the reaction COH* → CO* + H* on Si-terminated C54-TiSi2(111) | harmonic transition-state theory on rev-vdW-DF2 (remark: this method missed its lab check on barriers) | log10 of the forward rate constant in s⁻¹ (200 °C) 8.4 | log10 of the forward rate constant in s⁻¹ (300 °C) 9.2 | log10 of the forward rate constant in s⁻¹ (400 °C) 9.7 | log10 of the backward rate constant in s⁻¹ (300 °C, per site at unit coverages) -1.5
bare amorphous Al2O3, MoF6 adsorbed, 1.11 nm² cell | r2SCAN+rVV10 (remark: one patch of a glass that a learned potential made; the adsorbed molecule has a nearly broken bond) | molecular adsorption energy (negative if bound) -2.63 eV
Ba-doped tetragonal (P42/nmc) Hf₀.₅Zr₀.₅O₂ with Ba on 3.12% of cation sites and compensating vacancies on 1.56% of O sites, lattice-matched to the polar phase's (111) plane under +1% biaxial strain, own minimum-energy orientation, cation disorder from a single Zr₁₆Hf₁₅BaO₆₃ SQS | r2SCAN+rVV10 (remark: the tetragonal cell is distorted, and is tetragonal only on average) | effective coordination number of O 3.4 | mean bond length of O 2.152 Å
an isolated pair of neutral Mg and Al atoms, lowest electronic state found, relative to the separate atoms | scalar-relativistic PBE0 (remark: not checked against measurements) | interaction energy (0.8 Å apart) 100.4 eV | interaction energy (0.9 Å apart) 64.02 eV | interaction energy (1 Å apart) 42.96 eV | interaction energy (1.1 Å apart) 30.21 eV | interaction energy (1.2 Å apart) 22.06 eV | interaction energy (1.3 Å apart) 16.50 eV
Ag (Fm3̄m), jump of one solute Pt atom into a neighboring Ag vacancy, 2.9 Å hop along (0, 0.5, 0.5) in fractional coordinates | LAK + a wind-force scattering model (remark: the same calculation in r2SCAN missed its lab check) | electron-wind coefficient K, the wind's effective charge times the resistivity (negative if pushed along the electron flow) (current along the jump) -243 μΩ cm
monoclinic HfO2(010) between TiN(001) electrodes, Hf atom (bonded to 4 O at 2.02 to 2.30 Å, 1 C at 2.06 Å and 1 N at 2.19 Å; bonded to the added C; 2.3 Å into the monoclinic HfO2(010) from the electrode's outer plane) at C on O's site (2.2 Å into the monoclinic HfO2(010) from the electrode's outer plane) in a stack | r2SCAN ΔSCF (remark: atoms' shifts narrowly missed their lab check; one small model of the interface; the stack has a lower, rebuilt form; includes a wider rearrangement of the stack; without the defect, a final state screened by an electron from the metal, up to 1 eV under the poorly screened one; the frozen core made Hf's shifts 21% too large in test molecules) | core-level Hf 4f binding-energy shift (relative to the same atom without the defect) -1.00 eV
TiAl₃ (I4/mmm), (101) facet, outer planes as cut: Ti/Al/Al/Al at depths of 0.0/0.9/1.8/2.6 Å, axes: 3.8 × 3.8 × 8.6 Å | r2SCAN+rVV10//rev-vdW-DF2 (remark: not checked against measurements) | work function 3.3 eV
[Ru(H₂O)₆]³⁺(aq) + C₄H₂O₄²⁻(aq) ⇌ [Ru(C₄H₃O₄)(OH)(H₂O)₄]⁺(aq) + H₂O, ligand, in any protonation state: maleate | PBE0-D3(BJ)/SMD//B3LYP-D4 with 12 explicit outer waters (remark: the same calculation in ωB97M-V/SMD missed its lab check; the method's mean absolute error on like measurements is 2.2 log units) | log10 of the binding constant at 25 °C 7.2